WMoS2Se2 in Pm
functional: r2SCAN+D3(BJ)
direction-averaged hole mass mh (harmonic mean): 0.819 m_e

L12 Fe3Ga in Pm-3m, No. 221, Zn atom occupying a Ga lattice site (Zn_{Ga}), 25% Zn substitution
functional: DFT (PBEsol)
electronic density of states near the Fermi level (within about 0.4 eV): 0.701 states/eV per atom
spin polarization near the Fermi level: -17.11 %
M_tot per cell: 27.38 μB
maximum local spin moment: 2.300 μB